Simulation summary

Q: What does binary-encounter-Bethe (BEB) theory on G0W0 levels//ωB97X-D3(BJ) give for gaseous AlH2(AsH3) (name: (arsine)dihydridoaluminium) (remark: not checked against measurements)?
A: The electron impact energy at maximum σ_ion is 52 eV.

Task: estimate the binary-encounter-Bethe (BEB) theory on G0W0 levels//ωB97X-D3(BJ) result for gaseous Mg(NEtMe)(OH) (name: (ethylmethylamido)(hydroxo)magnesium) (remark: not checked against measurements).
Answer: electron impact energy at maximum σ_ion 72 eV